First-principles data

Task: estimate the DFT (r2SCAN) result for phosphorus on the tellurium site (site 1 of 3) in magnesium cadmium telluride Mg2CdTe3 (Cc, no. 9) (1 in 18).
Answer: cell length a 7.893 Å, length of lattice vector b 13.71 Å, unit cell dimension c 7.920 Å, mean dopant–neighbour distance over the 4 closest atoms 2.509 Å and volume change per atom -1.707 %

Q: What does HSEsol+SOC give for the (100) surface of Ba2Ag (I4/mmm) (12.2 Å film) (remark: doubtful: it includes the strain energy of another functional's geometry)?
A: The γ_surf is 0.52 J m-2.

Task: estimate the OFR2 result for B2 ScZn(110) (11.7 Å film).
Answer: work function φ 3.88 eV

Q: What does DFT (r2SCAN) give for ordered CdS0.2Se0.4Te0.4(010) (Cm, no. 8) (6.6 Å film)?
A: The valence band maximum below the vacuum level is 5.72 eV.

Q: What does rev-vdW-DF2 give for Sb2AsSe2 (C2/m)?
A: The formation enthalpy is -0.18 eV/atom.

Task: estimate the DFT (r2SCAN) result for the thallium indium fluoride TlInF3 (I4/mmm, no. 139).
Answer: cell length a 4.294 Å, unit cell dimension c 20.16 Å, density 6.723 g/cc, mean distance to the closest neighbouring atom 2.290 Å and shortest nearest-neighbor distance 2.114 Å

Q: What does DFT-PBEsol give for Sc6S5 (C2/m)?
A: The Debye temperature from elastic constants is 482.4 K.

Task: estimate the hybrid DFT (HSE06) result for neutral platinum on the magnesium site in intermetallic MgPt3 (I4/mmm, no. 139) (32-atom cell, Mg-rich) (remark: doubtful: it includes the strain energy of another functional's geometry).
Answer: ΔE_f 3.31 eV

Q: What does hybrid DFT (HSE06) give for manganese on the gallium site in Ga2S2Te (I41md, no. 109) (1 in 12) (remark: doubtful: it includes the strain energy of another functional's geometry)?
A: The ΔE_sub is 0.57 eV.

Q: What does r²SCAN+rVV10 give for the (100) surface of K3VO4 (I-42m) (13.9 Å film)?
A: The electron affinity (EA) is 1.58 eV.

Task: estimate the HSE12 result for CuIn2AsTe2(100) (I-4m2, no. 119) (6.5 Å film).
Answer: theoretical band-gap energy 0.00 eV

Task: estimate the MACE-MPA-0 (machine-learned potential) result for strontium on the yttrium site in yttrium iron carbide YFeC (P42/mmc, no. 131) (1 in 8).
Answer: ΔE_sub 1.71 eV

Task: estimate the HISS result for intermetallic EuCdSn(10-10) (P63mc, no. 186) (8.5 Å film).
Answer: magnetization M 2.48 μB/atom

Task: estimate the MACE-MPA-0+D3(BJ) (machine-learned potential) result for As substituting for O in BaAlBO3F2 (P-62c) (1 in 18).
Answer: ΔE_sub 8.23 eV

Task: estimate the DFT (r2SCAN) result for intermetallic Ca5ZnIn4(110) (P4/mmm, no. 123) (10.7 Å film) (remark: doubtful: the cells may differ in a second way, such as a distortion that only some of them made, so their differences needn't come from the stated change).
Answer: average DOS within approximately ±0.2 eV of the Fermi level 0.514 states/eV per atom

Task: estimate the DFT-PBEsol result for neutral gallium on the phosphorus site in GaAlNP (Pmn21, no. 31) (32-atom cell, from the pure elements).
Answer: ΔE_f 2.15 eV